Computed values

compound	symmetry	method	lowest optical phonon at the zone centre (negative if imaginary) [cm⁻¹]
hexagonal Sc6MoAs2	P-62m, No. 189	GGA-PBEsol	105.6
tetragonal TaRh	P4/mmm, No. 123	GGA-PBEsol	139.1
orthorhombic Cr3CN	Cmcm, No. 63	PET-OMat-S (machine-learned potential)	121.3
Ta5Pd	Cmmm	PET-MAD-S 1.6 (machine-learned potential)	77.18
hexagonal CaVGe3	P63/mmc, No. 194	GGA-PBEsol	84.96
orthorhombic zinc metasilicate	Pnc2, No. 30	SevenNet-l3i5+D3(BJ) (machine-learned potential)	114.4
triclinic Ta8Nb5	P-1, No. 2	MACE-MPA-0 (machine-learned potential)	64.84
monoclinic Nb3Rh7	C2/m, No. 12	SevenNet-0 (machine-learned potential)	54.95
tetragonal Ta3Ni2	I4/mmm, No. 139	EAM (force field)	84.10
monoclinic FeCoTe4	P2/m, No. 10	rVV10	65.25
trigonal Mn2Fe5Co	P3m1, No. 156	GGA-PBEsol	86.01
tetragonal CaPd2Zn2	I4/mmm, No. 139	PET-OMat-S (machine-learned potential)	44.07
tetragonal CoPd4Al5	P4/mmm, No. 123	MACE-MPA-0 (machine-learned potential)	60.53
tetragonal Ba2Sc2Sb2P	I4/mmm, No. 139	MACE-MPA-0 (machine-learned potential)	51.48
tetragonal GdCu2Ge2	I4/mmm, No. 139	PET-OMat-S (machine-learned potential)	44.58
Ir2PdNi	R-3m	MACE-MPA-0 (machine-learned potential)	68.03